{"formula": "Sc4InN5", "sg": "R-3m", "case": "neutral In on the Sc site (site 2 of 2), supercell size: 30 atoms", "xc": "r2SCAN", "mean outward shift of the defect site's first shell of neighbours [Å]": 0.051, "largest shift of a host atom [Å]": 0.071}
{"formula": "ZrCo2", "sg": "Fd-3m", "case": "neutral vacancy on the Co sublattice, supercell size: 24 atoms", "xc": "LDA", "density of states within about 0.4 eV of the Fermi level [states/eV per atom]": 1.268}
{"formula": "HfO2", "sg": "Pca21", "case": "(100) surface, slab thickness = 10.4 Å", "xc": "PBE0@PBE", "calculated band gap [eV]": 6.70, "experiment": "bulk HfO2 (monoclinic, P21/c): band gap = 5.7 eV"}
{"formula": "CsKBr2", "sg": "R-3m", "case": "(11-20) surface, 5.0 Å film", "xc": "PBE", "surface energy [J/m²]": 0.15}
{"formula": "Ni3Cu2Ag3Sn4", "sg": "P2/m", "xc": "MACE-MPA-0 (machine-learned potential)", "elastic Debye temperature [K]": 183.0}
{"formula": "SnSi4Ge5", "sg": "Cm", "case": "P atom occupying a Ge lattice site (next to 4 Si), on 1 of 15 sublattice sites", "xc": "PBEsol", "calculated gap between filled and empty levels [eV]": 0.000}
{"formula": "Ba2Sn", "sg": "Pnma", "case": "(010) surface, slab thickness = 11.4 Å", "xc": "PBE", "mean distance to the nearest neighbour [Å]": 3.475, "distance between the film's outermost nuclei [Å]": 9.334, "shortest distance between two atoms [Å]": 3.417}
{"formula": "Co3Ru", "sg": "P63/mmc", "case": "(0001) surface, slab thickness = 4.0 Å", "xc": "r2SCAN", "remark": "doubtful", "work function [eV]": 4.85}